Simulation summary

* NaZnNbO4 (P3): r²SCAN density 4.98 g/cm³, cohesive energy 5.26 eV/atom